Simulation summary

HSE06+D3 run on CdLiI3 (#12), -0.8% [100] uniaxial strain finished: longest distance from Li to its first shell of neighbours = 3.085 Å
HSE06 run on BiLi9Sb2 (#71), biaxially strained by +0.75% in the (001) plane finished: longest distance from Li to its first shell of neighbours = 3.386 Å, strain normal to the (001) plane = -0.118 %
HSE06 run on beta-lithium orthotantalate, -1% [100] uniaxial strain finished: longest distance from Li to its first shell of neighbours = 2.238 Å, mean transverse strain = 0.337 %
HSE06 run on SnLi2GeS4 (#8), biaxially strained by -1.5% in the (100) plane finished: longest distance from Li to its first shell of neighbours = 2.472 Å, strain normal to the (100) plane = 1.345 %
PBEsol run on NiLi2Br5 (#8), biaxially strained by -0.8% in the (010) plane finished: longest distance from Li to its first shell of neighbours = 2.699 Å, strain normal to the (010) plane = 1.129 %
HSE06 run on CrLi2Br4 (#12), biaxially strained by +0.8% in the (010) plane finished: longest distance from Li to its first shell of neighbours = 2.921 Å, strain normal to the (010) plane = -0.513 %
r2SCAN run on Zn4Ag3CuLi (#44), biaxially strained by +1.5% in the (010) plane finished: longest distance from Li to its first shell of neighbours = 2.843 Å, strain normal to the (010) plane = -1.104 %
PBEsol run on LiHTe (#26), biaxially strained by +0.75% in the (100) plane finished: longest distance from Li to its first shell of neighbours = 2.809 Å, strain normal to the (100) plane = -0.740 %